Simulation summary

crystal & symmetry & system & theory & median mean free path Λ of thermal energy carriers [nm] & median vg of heat-carrying phonons [km s⁻¹] & median τ of heat-carrying phonons [ps] \\
\hline
CaGa4O7 & C2/c & at 600 K & r2SCAN & 18 & 2.7 & 6.1 \\